Formula, Space group, System, Theory, Remark, Result
orthorhombic (Pca2_1) HfO2(111) ferroelectric capacitor with Ru(0001) electrodes at zero bias, -, "6 cation planes thick, hcp Ru strained to fit the film, abrupt single-domain model, polarization counted from cubic fluorite, with 1/2 H added for each outermost cation at its top interface, polarized away from the top interface", LDA on r2SCAN+rVV10 geometries, the same calculation in HSE06 missed its lab check, electron barrier (interface that the polarization points away from) 1.86 eV; electron barrier (interface that the polarization points toward) 1.94 eV; hole barrier (interface that the polarization points away from) 2.42 eV; hole barrier (interface that the polarization points toward) 2.33 eV
α-quartz SiO2, P3221, "Ga on Si's site next to N on O's site, in its lowest form at each charge", r2SCAN, the supercell may bias an open shell's anisotropy; not checked against measurements, "lowest principal value of the elastic dipole (positive if it expands the crystal) (charge -1, Fermi level at the valence band top) 1.0 eV; middle principal value of the elastic dipole (positive if it expands the crystal) (charge -1, Fermi level at the valence band top) 1.6 eV; highest principal value of the elastic dipole (positive if it expands the crystal) (charge -1, Fermi level at the valence band top) 5.8 eV"
a free-standing (0001) film of 7 cation layers cut from wurtzite (P63mc) AlN, -, "2×2 cell, with 3 × (OH⁻ added on the positive face and H⁺ added on the negative face), doped with 1 Sc for Al per 33 Å² cell, dopants in the outermost cation layer at the polarization's positive face", one-shot HSE06 on r2SCAN+rVV10 orbitals and geometries, the same calculation in r2SCAN+rVV10 missed its lab check; includes a lasting rearrangement of the host, segregation energy from the film's middle (negative if favorable) -2.024 eV per Sc
ferroelectric orthorhombic HfO2, -, Mn interstitial defect, DD-RSH-CAM, a lower state may be missing; less sure for a partly filled d or f shell; this method missed its lab check, transition level above valence band (+4/+3) 1.79 eV; transition level below conduction band (+4/+3) 5.34 eV; transition level above valence band (+3/+2) 2.74 eV; transition level below conduction band (+3/+2) 4.38 eV; transition level above valence band (+2/+1) 5.23 eV; transition level below conduction band (+2/+1) 1.89 eV
"As DB (neighbors: 2 Ga, 1 In) with Cl added, close to the interface between Al2O3 and In0.5Ga0.5As(110)", -, "interface 1 (upper (110) face of In0.5Ga0.5As under Al2O3), 0.6 Å into In0.5Ga0.5As", HISS, "one site in one model; the defect moves or rebonds away from this site; the site was built around H, so may be tight; a lower structure may be missing; the passivant doesn't stay bonded at the defect; its depth differs with its charge; not checked against measurements", binding energy (positive if bound) relative to a free Cl atom (charge -1 before and after) 2.26 eV; binding energy (positive if bound) relative to a free Cl atom (Fermi level at mid-gap of In0.5Ga0.5As) 2.26 eV; binding energy (positive if bound) relative to a free Cl atom (Fermi level at the CBM of In0.5Ga0.5As) 2.62 eV
an extra Ni atom in amorphous silicon oxycarbide with 9% C and no H, -, "charge +1, mean over cells", DD-PBE0 on r2SCAN geometries, not checked against measurements; the glass is a bond-switching model, barrier to migrate 10 Å from its lowest site 1.23 eV
"(Al,Sc):HfO2, tetragonal P42/nmc, 3.12% Al plus 3.12% Sc cation-site substitution with compensating vacancies on 1.56% of O sites", -, "fully relaxed, single Hf30AlScO63 SQS", r2SCAN+rVV10, "the tetragonal cell is distorted, and is tetragonal only on average", mean Born effective charge of Al 2.92 e; mean Born effective charge of Hf 5.19 e; mean Born effective charge of Sc 3.93 e; mean Born effective charge of O -2.58 e
gas-phase abstraction pathway from Si(OCH3)4 + Br to Si(OCH2)(OCH3)3 + HBr, -, -, PW6B95-D3(BJ)//ωB97X-D3(BJ), -, reaction enthalpy at 298 K 38.7 kJ/mol
"loss of one I atom from adsorbed HfI2 to the Hf/N-terminated HfN(100) surface, leaving HfI* and I*", -, -, RPBE//rev-vdW-DF2, this method puts whole depositions too far uphill, reaction energy (each species adsorbed separately) 0.50 eV
"ZrO2(-111) (monoclinic, hydroxylated, bridging OH at 4.5 nm⁻²)", -, "C atom (bonded to 2 C and 2 Co) of intact adsorbed dicobalt hexacarbonyl tert-butylacetylene, adsorption density 0.75 nm⁻²", r2SCAN+rVV10, "at best metastable, as a reacted form is lower", shortest bond length C-C 1.34 Å; longest bond length C-C 1.50 Å; bond length C-Co 1.97 Å; height above the adsorbate-free surface's top heavy atom 3.1 Å
amorphous Ga-Zn oxide (Ga:Zn = 1:2), -, "Ga atom (bonded to 4 O; 3.88 Å from the defect) at interstitial H (charge +1; as a hydroxyl; nearest metals Zn at 2.3 Å, Zn at 2.4 Å, Ga at 2.5 Å, Zn at 2.8 Å and Zn at 3.0 Å)", r2SCAN, such values missed their lab check; a learned potential made the glass, quadrupole coupling C_Q of ⁷¹Ga -18.1 MHz; field-gradient asymmetry η 0.79
amorphous Ga-Zn oxide (Ga:Zn = 5:1), -, "O atom (bonded to 2 Ga and 1 Zn; 3.25 Å from the defect) at an O vacancy (charge +2; the missing O was bonded to 3 Ga; nearest metals Ga at 2.2 Å, Ga at 2.3 Å, Ga at 2.4 Å, Ga at 2.9 Å and Ga at 3.3 Å)", r2SCAN, such values missed their lab check; a learned potential made the glass, quadrupole coupling C_Q of ¹⁷O 5.35 MHz; field-gradient asymmetry η 0.88
wurtzite AlN, -, "Zr substitutional on Al adjacent to a Zn substitutional on Al, charge 0, atom: Zr with 4 N at 2.01 to 2.05 Å, part of the defect", r2SCAN, -, Bader charge of Zr (ground state) 2.27 e
bare GaN (10-10) substrate, -, "C atom (in C2H6N; bonded to 3 H and N; one of 2 alike) of reacted SiH(NMe2)3 (split into C4H13N2Si (on Ga and N) and C2H6N (on Ga)), adsorption density 1.01 nm⁻²", r2SCAN on r2SCAN+rVV10 geometries, other products may be lower, "Bader charge of C (ground state) 0.34 e; Bader charge of C (with the core hole, counting its charge) -0.77 e; adsorbate's gain of Bader electrons with the core hole (which overstates the charge transfer) 0.18; range of the initial-state C 1s shifts over the like atoms (highest less lowest) 0.12 eV"
amorphous In-Ga-O with In:Ga = 1:5, -, "In atom (bonded to 5 O at 2.10 to 2.40 Å), no defects, quench #4", HSE06 on r2SCAN geometries, "such values missed their lab check, which had only other elements; a learned potential made the glass", quadrupole coupling C_Q of ¹¹⁵In 217 MHz
RuSi, Pm-3m, "Mo diffusing by the vacancy mechanism, occupying the Si lattice site, associated with a missing Si atom", RPBE on r2SCAN geometries, not checked against measurements, solute-vacancy binding energy (positive if they attract) 0.22 eV